compound	symmetry	functional	result
Na2Mg2IO6	C2/m	r²SCAN	magnetic moment 0.1 μB per atom
CaPd2Sb	Pnma	r²SCAN	zz component of the Ca electric-field-gradient tensor in its principal axis system 0.73 ×10²¹ V/m²; calcium electric field gradient (EFG) asymmetry parameter 0.88; magnitude of CQ(Ca) 0.718 MHz; highest zero-field quadrupole resonance frequency of the Ca nuclei 0.141 MHz; zz component of the Pd electric-field-gradient tensor in its principal axis system -5.75 ×10²¹ V/m²; palladium electric field gradient (EFG) asymmetry parameter 0.96